First-principles data

| Compound | Case | Method | Remark | C–N bond length in the adsorbate [Å] | N–Si bond length in the adsorbate [Å] | Longest silicon-hydrogen bond length in the adsorbate [Å] |
|---|---|---|---|---|---|---|
| SiH3N(CH3)2 adsorbed on Si-terminated CoSi2(111) precovered with 2.7 Me-amd per nm² | 1.49 nm² cell, Me-amd: N,N'-dimethylacetamidinate | rev-vdW-DF2 | an adsorbed state may be short-lived; the layer has a lower arrangement that the search missed | 1.46 | 1.73 | 1.51 |